First-principles data

compound  symmetry  system  functional  remark  result  lab value
Co2PtAl(110) surface  Pmmm  4.3 Å film  PET-OMat-S (machine-learned potential)  -  γ_surf 1.42 J m-2  -
Cd3Hg2S3Se2(11-20) surface  R3m  8.6 Å film  DFT-PBE  -  computed energy gap 1.10 eV  -
SnSiGe2  Pm  -  DFT-PBEsol  -  cell volume per atom 24.7 A^3/atom  -
B1 baria(110) surface  -  7.8 Å film  DFT-PBEsol  -  EA 1.04 eV  BaO (Fm-3m): electron affinity = 1 eV (single crystal, approximate value, optical)
PbGe  F-43m  (110) surface, 9.1 Å film  DFT-PBE  -  WF 4.30 eV  -
SnGeSe2  P2_1/m  -  rev-vdW-DF2  -  average spacing between neighboring layers 5.694 angstrom  -
Cu3VSeS3  R3m  -  PET-OMat-S (machine-learned potential)  -  ΔE_f -0.59 eV/atom  -
CoNiSi2(110) surface  Pmm2  4.4 Å film  PET-OMat-S (machine-learned potential)  -  γ_surf 1.16 J m-2  -
Zr2InC MAX phase  -  neutral missing Zr atom (V_Zr), 32-atom cell, from the pure elements  DFT-PBEsol  -  ΔE_f 5.66 eV  -
CoNi2Al2  Imm2  (010) surface, 3.5 Å film  DFT-PBE  -  WF 4.46 eV  -
InGa3Se2S2  P3m1  -  PET-OMat-S+D3(BJ) (machine-learned potential)  -  cell volume per atom 24.2 A^3/atom  -
Sc2YInO6  R3  neutral native Sc interstitial (Sc_i), 40-atom cell  DFT-r2SCAN  -  computed max. energy gap near E_F 1.689 eV; computed ε(lowest unoccupied) − ε(highest occupied) 0.659 eV  -
Ba4Cl5F3  Pm  -  DFT-PBEsol  -  D_calc 4.390 g/cc; mean nearest-neighbour distance 2.788 angstrom; unit-cell edge length a 7.413 angstrom; lattice constant b 4.494 angstrom; unit-cell edge length c 8.981 angstrom; interaxial angle β in the conventional cell 97.82 degrees  -
Ga6PAs5  P3m1  -  DFT-PBEsol  -  unit-cell edge length a 3.962 angstrom; unit-cell edge length c 19.61 angstrom  -
elemental potassium  Fm-3m  neutral vacancy (V_K), 27-atom cell  DFT-PBEsol  -  DOS within ~0.4 eV of E_F 0.758 states/eV per atom  -
CsRbLi4I6  C2/m  -  MACE-MPA-0 (machine-learned potential)  doubtful: the cell and its end members may not have kept one structure  ΔE_mix vs. Immm CsLi2I3 and Immm RbLi2I3 1.101 meV atom⁻¹  -
TiSnSe4  Imma  -  PET-OMat-S (machine-learned potential)  -  ΔE_f -0.68 eV/atom  -
Na2LiSc3S6  P2/m  Sb substitutional on Sc (Sb_Sc) (site 1 of 2), 1 in 6  WC  -  computed max. energy gap near E_F 0.298 eV; computed ε(lowest unoccupied) − ε(highest occupied) 0.298 eV  -
SnGe3AsS2Cl  Pm  sheet, 2 layers  DFT (LDA)  doubtful  WF 4.50 eV  -
W3MoS8  P-6m2  In substitutional on W (In_W) (site 2 of 2), 1 in 12  PBE+D3(BJ)  -  unit-cell edge length a 3.187 angstrom; unit-cell edge length c 24.13 angstrom; avg. dopant–NN distance (6 neighbors) 2.531 angstrom; per-atom volume change ΔV/V_0 1.649 %  -
HgZnSeTe  R3m  -  DFT-PBEsol  -  frequency of the lowest Γ-point optical mode (negative values denote imaginary frequencies) 29.51 cm^-1  -
periclase (magnesium monoxide)  -  neutral interstitial H atom (H_i), 54-atom cell  DFT-PBEsol  -  displacement d_max of the most displaced host atom 0.102 angstrom  -
alpha-platinic oxide  P-3m1  2D sheet, 4 layers  PBE+D3(BJ)  -  hole effective mass (harmonic mean over directions) 1.752 m₀  -
Ca2ZnCdO4  P-42m  -  DFT-PBE  -  average electron effective mass 0.32 m₀  -
orthorhombic tridymite (silicon(IV) oxide)  C222_1  -  DFT-PBE  -  computed energy gap 5.46 eV  SiO2 (amorphous, fused silica): band gap = 9.0 eV (298 K)
CsCrS2  R-3m  Sb substitutional on S (Sb_S), 1 in 14  DFT-r2SCAN  -  unit-cell edge length a 3.772 angstrom; per-atom volume change ΔV/V_0 3.079 %  -
InGaSSe  P-3m1  -  PBE+D3(BJ)  without LO-TO splitting  top zone-centre optical mode 315 cm^-1  -
PdAuSn8  C222  (010) surface, 11.5 Å film  revPBE  -  WF 3.92 eV  -
Ge3C  P3m1  neutral missing C atom (V_C), 36-atom cell  DFT-PBE  -  DOS within ~0.4 eV of E_F 0.207 states/eV per atom  -
half-Heusler ScPtSb  -  neutral Pt-on-Sc antisite defect (Pt_Sc), 24-atom cell, from the pure elements  revPBE  doubtful: it includes the strain energy of another functional's geometry  ΔE_f 4.16 eV  -
InGaAl2O6  Cm  neutral missing O atom (V_O) (site 3 of 6), 30-atom cell  PBE0@PBE  -  computed max. energy gap near E_F 4.175 eV; computed ε(lowest unoccupied) − ε(highest occupied) 4.175 eV  -
MgZnCd4O6  Cm  -  DFT-PBE  doubtful: the gap is so narrow that the bands may be inverted  hole effective mass (harmonic mean over directions) 0.234 m₀  -